DFT results

formula  space group  system  method  remark  result  measured
MgPbSSe  R3m  -  B3LYP  -  theoretical largest Eg near the Fermi energy 1.835 eV; theoretical energy separation between the highest filled and lowest empty states 1.835 eV  -
GaInAl2Te3Se  Immm, No. 71  (010) surface plane, 5.8 Å film  PBEsol  -  E_surf 0.22 J m-2  -
NiRuSi2  P21, No. 4  -  SevenNet-l3i5 (machine-learned potential)  without LO-TO splitting  top zone-centre optical mode 395 cm^-1  -
Nb3Ti2HfC3N3  Cm, No. 8  -  PBEsol  -  average distance d_avg from N to the 6 nearest atoms 2.219 Å; average distance d_avg from C to the 6 nearest atoms 2.177 Å  -
Cu2O  Pn-3m  (111) surface, 9.9 Å film  PBE  -  E_surf 0.74 J m-2  -
ordered Zr0.25Ti0.75Si  Pmmm, No. 47  -  r2SCAN  -  average DOS within approximately ±0.4 eV of the Fermi level 0.511 states/eV per atom  -
AlSb  F-43m  (110) surface, 8.7 Å film  MACE-MPA-0 (machine-learned potential)  -  E_surf 0.52 J m-2  -
InGaSe2  P-6m2  Hg substituting for In, 1 in 8  PET-OMat-S+D3(BJ) (machine-learned potential)  -  substitutional energy 1.02 eV  -
Sn2CoMn  Fm-3m, No. 225  Pb atom occupying a Sn lattice site, 12.5% Pb  vdW-DF  not the ground state  average DOS within approximately ±0.4 eV of the Fermi level 1.053 states/eV per atom; spin polarization near the Fermi level -49.91 %; net spin magnetisation per cell 12.73 μB; largest local magnetic moment (spin contribution) 2.976 μB  -
hcp nickel  -  (0001) surface plane, 12.1 Å film  vdW-DF-C09  -  net magnetic moment μ 0.63 μ_B/atom  -
CdI2-type iron dibromide  -  -  MACE-MPA-0 (machine-learned potential)  doubtful: it includes the strain energy of another functional's geometry  formation energy per atom -0.58 eV per atom  formation enthalpy -251 kJ/mol (298 K)
NaCl-type strontium monosulfide  -  (001) surface plane, 12.0 Å film  PBE+D3(BJ)  -  CBM depth below vacuum 1.65 eV  -
nickel(IV) oxide  I4/m, No. 87  (110) surface plane, 20.0 Å film  LDA  -  E_vac − EF 7.92 eV  -
In3PSb2  Imm2, No. 44  (010) surface plane, 20.1 Å film  HSE03  -  CBM depth below vacuum 4.07 eV  -
CdBaSbF  P4/nmm, No. 129  (100) surface plane, 9.3 Å film  PBEsol  -  CBM depth below vacuum 2.46 eV  -
hexagonal close-packed elemental lithium  -  (0001) surface plane, 12.7 Å film  PBE  -  E_vac − EF 3.35 eV  Li (phase not stated): work function 2.9 eV (relatively uncertain value, field emission)